According to HSE, cubic ZrCo2Al (space group #221) has a calculated band gap of 0.0 eV. According to LDA, orthorhombic TaNi2B4 (space group #71) (at 4.5 GPa) has a near-Fermi-level density of states (DOS, window half-width ≈ 0.2 eV) of 0.386 states/eV per atom. At the evGW0@r2SCAN level, monoclinic AuCl3 (gold(III) chloride) (space group #14) (at 1 GPa) shows a calculated band gap of 3.3 eV. According to LDA, cubic Pb2HfSnO6 (space group #225) (remark: doubtful) has a hole eff. mass (directional harmonic avg.) of 0.771 mₑ. At the TPSS level, rhombohedral CaMgPH (space group #166) (+2% (0001) biaxial strain) shows an electron effective mass m* of 0.49 mₑ. At the GGA-PBEsol level, tetragonal TaCo2In (space group #123) shows an atomic volume of 14 Å³/atom. At the PET-OMat-S (machine-learned potential) level, tetragonal In2CS (space group #115) shows a K0 of 73 GPa. According to GGA-PBEsol, tetragonal Sr2Pd4As3 (space group #119) (-0.5% (001) biaxial strain) has an atomic volume of 20 Å³/atom.